DFT results

## underdense amorphous InGaZnO4 of density 4.75 g/cm³, In atom (bonded to 5 O; 3.09 Å from the defect) at an O vacancy (charge 0; the missing O was bonded to 1 Ga and 2 Zn; nearest metals Ga at 1.5 Å, Zn at 1.7 Å, Zn at 2.8 Å, In at 3.1 Å and Ga at 3.6 Å)
r²SCAN results
remark: not checked against measurements; a learned potential made the glass; with the core hole its sign may differ
In 1s BE shift (initial state only) vs. mean In BE of the defect-free film: 0.04 eV
initial-state chemical shift of the In 1s XPS binding energy from the same atom's defect-free value: -0.04 eV